formula; case; theory; remark; binding energy E_b of the molybdenum 3d5/2 level with respect to the Fermi energy after calibration to one experimental line [eV]; Mo 3d5/2 BE shift from the substrate signal [eV]
adsorbate-free Mo(110); "surface Mo atom (bonded to 10 Mo, and to Si of the adsorbate; level with the adsorbate-free surface's top heavy atom; one of 2 alike) beside reacted SiCl4 (split into ClSi (on Mo) and 3 × Cl (on Mo)), adsorption density 0.89 nm⁻²"; PBEsol ΔSCF on r2SCAN+rVV10 geometries; "its lab check passed, but had no case like this; other products may be lower"; 227.53; -0.36